ScInAl2O6 (Cm) / r²SCAN (remark: doubtful) / hole mass (harmonic mean over directions) 2.199 m_e